{"formula": "Gd₃In₅O₁₂", "sg": "Ia3̄d", "xc": "r²SCAN", "V/N [Å3/atom]": 14}
{"formula": "HfSi₃", "sg": "Pmma", "xc": "r²SCAN", "density ρ [g/cc]": 5.99, "decomposition energy (negative if stable) [meV/atom]": 38, "E_coh [eV per atom]": 5.48, "DOS at the Fermi level [per eV per atom]": 0.13}
{"formula": "NiPd₅In₂", "sg": "P4/mmm", "xc": "r²SCAN", "V/N [Å3/atom]": 16}
{"formula": "Li2CrTi3N6", "sg": "Pm", "xc": "r²SCAN", "maximum local magnetic moment [μ_B]": 1.38, "magnetic polarization J [T]": 0.00, "energetic preference for ferromagnetism over the lowest-lying alternative ordering [meV per magnetic atom]": -47}
{"formula": "SrMn₂As₂", "sg": "I4/mmm", "xc": "UppASD on a fit to orders in HSE06", "antiferromagnetic ordering temperature T_N taken for the spin dynamics [K]": 983, "frequency at the top of the magnon spectrum at 300 K [THz]": 32.6, "magnon linewidth at the top of the spin-wave spectrum (300 K) [THz]": 1.9}
{"formula": "In2MoN2", "sg": "P63/mmc", "xc": "r²SCAN", "formation energy from the elements [eV per atom]": -0.2}
{"formula": "Hf₅Ti₂B₂", "sg": "I4/mmm", "xc": "r²SCAN", "formation energy from the elements [eV per atom]": -0.2}
{"formula": "YSc₂N₃", "sg": "P3̄m1", "xc": "derived from DFT (r2SCAN)", "Eg (r2SCAN starting point of G0W0) [eV]": 0.34}
{"formula": "RuVO₅", "sg": "P1̄", "xc": "r2SCAN+rVV10", "V/N [Å3/atom]": 10}
{"formula": "Bi₃InTe₆", "sg": "R3m", "xc": "r2SCAN+rVV10", "computed band gap [eV]": 0.6}
{"formula": "DyMo2Fe10", "sg": "Immm", "case": "(010) surface", "xc": "r²SCAN", "surface energy σ [J m-2]": 2.4}
{"formula": "B₂S₃", "sg": "I2₁3", "xc": "DD-r2SCANH", "lowest direct band-to-band transition energy minus band gap in DD-r2SCANH [eV]": 0.10}
{"formula": "Cu₂Cr₂GeO₆", "sg": "C2/m", "xc": "r2SCAN+U", "maximum local magnetic moment [μ_B]": 2.41, "magnetic polarization J [T]": 0.00, "energetic preference for ferromagnetism over the lowest-lying alternative ordering [meV per magnetic atom]": -24}
{"formula": "ZrSnGe", "sg": "Cmcm", "xc": "r²SCAN", "formation energy from the elements [eV per atom]": -0.5}
{"formula": "ScGeNbO₆", "sg": "Pna2₁", "xc": "r²SCAN", "V/N [Å3/atom]": 13}
{"formula": "Ba₄LaTi₅H₆O₉", "sg": "R3m", "xc": "r²SCAN", "maximum local magnetic moment [μ_B]": 0.73, "magnetic polarization J [T]": 0.04, "abs(P(EF)) [%]": 97, "energetic preference for ferromagnetism over the lowest-lying alternative ordering [meV per magnetic atom]": -20}
{"formula": "Bi₂O₃", "sg": "P6₂", "xc": "a fit to the RPA's screening (on r2SCAN's bands)", "inverse screening radius [Å⁻¹]": 1.17}
{"formula": "Ag3RuCl6", "sg": "R3", "xc": "r2SCAN+rVV10", "V/N [Å3/atom]": 22}
{"formula": "YCu₅S₄", "sg": "P2/c", "xc": "r2SCAN+rVV10", "magnetization M [μB/atom]": 0.0}
{"formula": "Ni3Pt4", "sg": "I4/mmm", "xc": "r²SCAN", "V/N [Å3/atom]": 13}
{"formula": "Y2ZnNiSe5", "sg": "P1", "xc": "r2SCAN+rVV10", "magnetization M [μB/atom]": 0.0}
{"formula": "CoTi₂Te₅", "sg": "P1̄", "xc": "r2SCAN+rVV10", "density ρ [g/cc]": 6.66, "decomposition energy (negative if stable) [meV/atom]": 64, "E_coh [eV per atom]": 4.01, "DOS at the Fermi level [per eV per atom]": 0.39}
{"formula": "Ru2P2Se", "sg": "Cmmm", "xc": "r2SCAN+rVV10", "V/N [Å3/atom]": 15}
{"formula": "CsCd₄Fe₅S₁₂", "sg": "P1", "xc": "r²SCAN", "shear modulus G [GPa]": 15, "Young's modulus [GPa]": 40}